## Ge (Fd-3m), interstitial Fe at the 90° Shockley partial, Burgers vector 1/6⟨112⟩, line along ⟨110⟩, glide plane (111), core structure: glide set, with the double-period reconstruction, one defect per 16.1 Å of line
HSE06 on r2SCAN geometries results
remark: not checked against measurements; an electronic state is unsure
stable q (core site, EF − EV = Eg/2): 1 e
lowest-formation-energy charge state in the bulk crystal, EF at midgap: 1 e
+1/0 charge-state transition energy at the dislocation core, referenced to the bulk valence band edge: 0.42 eV

## wurtzite aluminum nitride (P6₃mc), V_N-B_Al, spin magnetic moments of 0 and 1 μB in charge states +1 and 0, respectively
DD-r2SCAN results
generalized coordinate change ΔQ, charge states +1/0: 1.10 amu^½ Å
largest atomic displacement between the +1 and 0 charge states: 0.22 angstrom

## 2H-MoTe₂ (P63/mmc) substitutionally doped with bromine to 4.1×10²⁰ cm⁻³ (1.56% of the tellurium sites), bulk vdW solid, neutral dopant array, undoped-host lattice parameters from r2SCAN+rVV10, site point group 3m, SOC off
LAK on r2SCAN+rVV10 geometries results
remark: the same calculation in HSE06 missed its lab check; another form is close in energy, and other methods may prefer it; the sampled k-points may miss some valleys
optical effective mass for the same electron doping modelled by a uniform neutralising background instead of dopants: 0.578 m_0
unscreened plasma energy ħω_p of the undoped host at the same electron density in jellium: 0.983 eV

## bilayer of GaSe-type Ga2SSe (S-Ga-Ga-Se from the bottom) on SnS2 in AbC CbbC stacking, sites labeled bottom to top, uppercase for anions and lowercase for cations, strained to the same lattice parameter
optB86b-vdW results
remark: not checked against measurements
out-of-plane potential difference (top minus bottom, in vacuum): 296.1 mV

## amorphous In-Zn oxide (In:Zn = 1:3), Zn atom (bonded to 4 O at 1.94 to 1.98 Å), defect-free, quenched sample 6
LAK on r2SCAN geometries results
remark: such values missed their lab check; a learned potential made the glass
⁶⁷Zn NMR quadrupolar coupling parameter C_Q: 17.1 MHz

## a-In-Ga-O (cation ratio In:Ga = 1:2), O atom (bonded to 1 In and 2 Ga; 3.94 Å from the defect) at an O vacancy holding one H (charge +1; as H on metal; the missing O was bonded to 3 Ga; nearest metals Ga at 1.9 Å, Ga at 1.9 Å, Ga at 2.6 Å, In at 3.2 Å and Ga at 3.3 Å)
LAK on r2SCAN geometries results
remark: such values missed their lab check; a learned potential made the glass
C_Q(¹⁷O): 5.23 MHz

## amorphous In-Ga-Zn oxide (In:Ga:Zn = 3:2:1), O atom (bonded to 2 In and 1 Ga; 2.75 Å from the defect) at an O vacancy (charge +2; the missing O was bonded to 1 In and 2 Ga; nearest metals Ga at 1.7 Å, In at 2.4 Å, Ga at 2.9 Å, Ga at 3.0 Å and In at 3.4 Å)
r2SCAN meta-GGA results
remark: not checked against measurements; a learned potential made the glass; includes a lasting rearrangement of the glass; without the cell's charged background, about 0.2 eV higher per unit of positive charge; with the core hole its sign may differ
initial-state O 1s binding energy relative to the average for oxygen in the defect-free film: 0.10 eV
defect-induced initial-state shift in the O 1s binding energy of the same atom: 0.23 eV

## zircon (ZrSiO₄), V_Si-P_Si, defect charge -3, Cs point symmetry
RPBE at r2SCAN's lattice results
average P–O bond length over 4 bonds to the defect P: 1.546 angstrom

## clean β-Si₃N₄(0001) surface, surface Si atom (bonded to 3 N, and to O of the adsorbate; 0.3 Å below the adsorbate-free surface's top heavy atom) beside intact adsorbed Ti(OiPr)4, surface concentration Γ = 0.67 nm⁻²
HSE06 ΔSCF on r2SCAN+rVV10 geometries results
remark: its lab check passed, but had no case like this; the surface is metastable, as it has a lower form
Si 2p3/2 core ionization energy (relative to the vacuum level of the surface with no adsorbate, calibrated using one experimental peak): 107.70 eV
Si 2p3/2 BE shift from the substrate signal: 0.88 eV

## oxidation of the Si-H bond of SiH₂(GeH₃)-H (SiGe cluster model) by H₂O₂(aq) with F⁻(aq), 3 extra explicit H2O, preassociated etchant at 1 mol/L, multistep oxidation
r2SCAN-D4/SMD//B3LYP-D4 results
remark: this method missed its lab check
free energy of the pre-reaction complex with respect to the isolated reactants at 25 °C: 25.7 kJ/mol
ΔG_TS1 vs. isolated reactants (Si–O bond making plus 2 H transfers, T = 25 °C): 64.2 kJ/mol
G(adduct intermediate) − G(separated reactants) at 25 °C: 62.6 kJ/mol
second transition-state free energy at 25 °C for oxygen–hydrogen bond formation with hydrogen transfer and cleavage of the Si–H and O–O bonds, referenced to infinitely separated reactants: 77.9 kJ/mol
Gibbs energy ΔG of the post-reactive complex relative to the reactants at infinite separation (25 °C): -393.7 kJ/mol

## cleavage of the In–P bond by HF in water for the InCl₂(H₂O)-PH₂ cluster model of InP, microsolvated by 3 extra waters, 1 mol/L etchant, metal binds the entering ligand first
ωB97M-V/C-PCM//B3LYP-D4 results
remark: this method missed its lab check; includes the metal's uptake of water; the metal may hold too few waters
relative Gibbs free energy of transition state 1 (H transfer, 25 °C, separated reactants = 0): 51.3 kJ/mol
free energy of the first intermediate with respect to the isolated reactants, bond intact and no new non-aqua group on the metal, 25 °C: -2.0 kJ/mol

## a bilayer of ZrSSe (S-Zr-Se from the bottom) sliding from AbC AcB to AbC BaC stacking, sites lettered from the bottom, anions in capitals
rev-vdW-DF2 results
remark: not checked against measurements
lattice constant (fixed at the monolayer value): 3.713 angstrom
change in the electrostatic potential rise from the vacuum below to the vacuum above: -113.7 mV
reversible 2D polarisation P⊥ (half the absolute change in perpendicular dipole moment per unit area): 0.503 pC/m

## Ge-Ge bond cleavage by F⁻ in the germanium cluster model Ge(GeH₃)(OH)₂-GeH₃ in water, with 2 extra explicit water molecules and 1 M etchant, via an associative route
ωB97M-V/SMD//B3LYP-D4 results
remark: this method missed its lab check
free energy of the pre-reaction complex with respect to the isolated reactants at 25 °C: 12.6 kJ/mol
ΔG_TS1 relative to the sum of the isolated reactants (Ge–F bond making, T = 25 °C): 34.9 kJ/mol
free energy of intermediate 1 (adduct) at 25 °C with respect to the separated reactants: 31.9 kJ/mol
free energy of the second transition state (Ge–Ge bond breaking) with respect to the isolated reactants at 25 °C: 87.7 kJ/mol
second-intermediate free energy referenced to the free reactants (bond broken, entering group bonded to the centre, 25 °C): 78.6 kJ/mol
free energy of the third activated complex (H transfer) relative to the sum of the individual reactant free energies at 25 °C: 106.6 kJ/mol

## YAl₃N₄ (Cm), Ag_Al center, ordered alloy, Wyckoff position 2a, coordinated by 4 N at an average distance of 1.96 Å
DD-RSH-CAM results
emission linewidth at 300 K for electron capture by the -1 charge state: 0.50 eV

## monoclinic hafnium oxide (P2₁/c), In_Hf-Al_Hf, charge -1, spin 1/2, about C1 symmetry, nucleus: Hf with 7 O at 2.04 to 2.25 Å, 6.69 Å from the atom with the most spin
HSE06 hybrid DFT results
remark: this charge is never the stable one; the isotropic part lacks core polarization
isotropic hyperfine coupling constant of ¹⁷⁷Hf: 1.29 MHz
¹⁷⁷Hf anisotropic hyperfine parameter b (A∥ = a + 2b): 0.19 MHz

## 2H-MoS2 (P63/mmc) with F on 6.25% of the S sites (2.3×10²¹ cm⁻³), bulk layered crystal, periodic array of neutral dopants, at the undoped r2SCAN+rVV10 lattice, site symmetry m, no spin-orbit coupling
r2SCAN on r2SCAN+rVV10 geometries results
remark: not checked against measurements; another form is close in energy, and other methods may prefer it
theoretical majority-spin in-gap impurity band centroid above the valence band edge: 0.21 eV
theoretical lower edge of the majority-spin in-gap impurity band relative to the VBM: 0.08 eV
theoretical E_top − E_VBM of the majority-spin in-gap impurity band: 0.38 eV
occupied fraction of the impurity-derived majority-spin gap states: 100 %
proportion of the impurity-induced majority-spin gap states residing on fluorine: 6 %
proportion of the impurity-induced majority-spin gap states on the fluorine atom's nearest neighbours: 75 %

## alpha-quartz silica (P3₂21), Os_Si center, charge -1, spin 3/2, about C2 symmetry, nucleus: Os with 4 O at 1.93 to 1.94 Å, part of the defect and with the most spin
HSE06 hybrid DFT results
remark: transition-metal guests' couplings missed their lab check; the orbital term is left out, and may be large; the isotropic part lacks core polarization; in a test radical the isotropic part was over 25% off the all-electron value
b(¹⁸⁹Os) (with A∥ = a + 2b): -12.0 MHz

## reaction iPr-dad* → CH3CH(CH3)NCHCNCH(CH3)CH3* + H* on Co/Si-terminated CoSi2(110), iPr-dad: 1,4-diisopropyl-1,4-diazabutadiene
RPBE//rev-vdW-DF2 results
forward activation barrier from the adsorbed reactant: 0.58 eV
transition-state energy relative to the gas-phase reactant: 0.23 eV

## 4H-silicon carbide, Si-site vacancy neighboring a vanadium atom occupying a Si lattice site, most stable geometry for each charge state
r2SCAN meta-GGA results
remark: the spin is unsure; not checked against measurements
minimum eigenvalue of the elastic dipole tensor P(q = -2), electron chemical potential at the VBM (positive for a defect that expands the host): 4.5 eV
intermediate principal value of the elastic dipole tensor (positive = expansive) for charge state -2, Fermi level at the VBM: 5.9 eV
largest principal value of the elastic dipole tensor in charge state -2 with the Fermi level at the VBM (positive for lattice expansion): 9.3 eV

## amorphous In-Ga-Zn-O (In:Ga:Zn = 2:1:2), O atom (of those within 4 Å) whose 1s level changes most at an O vacancy (charge +2)
HSE06 ΔSCF on r2SCAN geometries results
remark: not checked against measurements; a learned potential made the glass; without the cell's charged background, about 0.2 eV higher per unit of positive charge; some sites include a lasting rearrangement of the glass
ΔBE(O 1s) vs. the defect-free film's O mean, avg. of the 3 sites bonded to 3 In + 1 Zn: 0.58 eV
mean O 1s binding energy of the 4 sites bound to 1 In, 1 Ga and 1 Zn minus that of all O atoms in the defect-free film: 0.86 eV

## amorphous In-Ga-Zn-O (In:Ga:Zn = 3:1:1), O atom (bonded to 2 In and 1 Ga at 1.81 to 2.10 Å), pristine, quenched model 8
r2SCAN with semicore states results
remark: such values missed their lab check; a learned potential made the glass
C_Q(¹⁷O): 6.14 MHz

## slab model of the orthorhombic Pbcn Hf₀.₅Zr₀.₅O₂ (111) surface (free-standing, 5 cation layers), indexed using lattice parameters 4.9, 5.7 and 5.2 Å, Hf planes alternating with Zr planes, 2 O-to-NH exchange(s) per 48 Å² on each of the two surfaces
r2SCAN on r2SCAN+rVV10 geometries results
remark: not checked against measurements
bulk energy of the parent phase with respect to monoclinic P21/c bulk: 107.4 meV per cation

## cubic indium oxide, Zn_In-Zn_In, charge -1, spin 1/2, on the In site with 6 O at a mean 2.18 Å and the In site with 6 O at a mean 2.19 Å, about C1 symmetry, nucleus: In with 6 O at 2.14 to 2.21 Å, 3.97 Å from the atom with the most spin
r2SCAN on HSE06 geometries results
remark: this charge is never the stable one
CQ(¹¹⁵In): 156 MHz
atomic spin population (Voronoi partitioning): 0.000 electrons

## low-density a-InGaZnO₄ (ρ = 5.24 g/cm³), O atom (bonded to 3 Zn; 2.98 Å from the defect) at an O vacancy holding one H (charge -1; as H on metal; the missing O was bonded to 1 In, 1 Ga and 1 Zn; nearest metals Ga at 1.5 Å, Zn at 1.7 Å, In at 2.3 Å, Zn at 3.0 Å and Zn at 3.3 Å)
HSE06 on r2SCAN geometries results
remark: such values missed their lab check; a learned potential made the glass; it may ionize in a larger cell; metals trap two of the electrons, and in HSE06 such forms are almost never as stable as charge +1; the sign means little, as η is near 1
C_Q(¹⁷O): -3.27 MHz